Computed values

Crystal  Space group  Case  Functional  Result
B1 Nb6 Ti2(111)  Cmcm, orthorhombic  -  PBEsol  surface energy 2.30 J/m²
chalcopyrite CdGeP2  I-42d  (211) surface  r²SCAN  surface energy 0.81 J/m²
Ca1 Pt1 Si1(211)  P213, cubic  -  r²SCAN  surface energy 1.26 J/m²
Cu1 S3 Tm1 Zn1  R3m, rhombohedral  -  r2SCAN+rVV10  density 5.64 g/cm³; energy above competing phases 9 meV/atom
N1 P6 Y8  Fm-3m, cubic  -  r²SCAN  largest atomic moment 0.04 μB; magnetisation 0.04 T; size of the spin polarisation at Fermi level 20 %
D03 Fe3Ni(211)  -  -  r²SCAN  work function 4.21 eV
F1 K5 O27 V10  Pm, monoclinic  -  HSE06, on the structure from r2SCAN  electronic permittivity in HSE06 3.57
Ba1 Bi2 Mg2  P-3m1, trigonal  temperature: 300  Boltzmann equation in r2SCAN  mean lattice thermal conductivity at 300 K by the Boltzmann equation in r2SCAN 6.71 W/(m K); lattice thermal conductivity in its worst direction at 300 K by the Boltzmann equation in r2SCAN 6.30 W/(m K); ratio of the best direction's lattice thermal conductivity to the worst's at 300 K by the Boltzmann equation in r2SCAN 1.10; mean width of the phonons, as a share of their frequency, at 300 K by the Boltzmann equation in r2SCAN 0.73 %; share of the lattice thermal conductivity that is tunnelling between modes at 300 K by the Boltzmann equation in r2SCAN 0.65 %